Simulation summary

crystal; symmetry; functional; result
monoclinic Na3Ca2PuO6; C2/m; HSE06; calculated lowest direct bandgap 3.19 eV
monoclinic Tl2PaU2Se6; C2/m; r2SCAN+rVV10; "calculated lowest direct bandgap 0.51 eV; calculated E_g^SOC 0.31 eV"
Ba3SrGe2O8; P-3m1; r2SCAN; calculated lowest direct bandgap 4.91 eV
monoclinic AgAs2O6; C2/m; r2SCAN; calculated lowest direct bandgap 0.52 eV